First-principles data

PET-OMat-S (machine-learned potential) gives monoclinic C3 Cr2 La2 [#12] a Voigt–Reuss–Hill shear modulus of 35.00 GPa, a polycrystalline Young's modulus (Hill) of 94.28 GPa, a Poisson's ratio from the Hill-averaged bulk and shear moduli of 0.347, a longitudinal wave velocity of the polycrystalline aggregate of 4.725 km s⁻¹, a transverse wave speed c$_T$ in a polycrystalline solid of 2.288 km s⁻¹ and a Θ$_D$ (elastic) of 311.6 K. DFT (LDA) predicts that rhombohedral Al3 Ni1 Ti2 [#166] has a DOS near E$_F$ (about ±0.2 eV) of 1.091 states/eV per atom.